Simulation summary

crystal & space group & case & functional & remark & dissolution energy of Pt with elemental bulk Pt and Al as reference states [eV] \\
\hline
intermetallic NiAl & Pm-3m, No. 221 & Pt on the Al site ($\mathrm{Pt_{Al}}$) & r2SCAN & not checked against measurements & 0.76 \\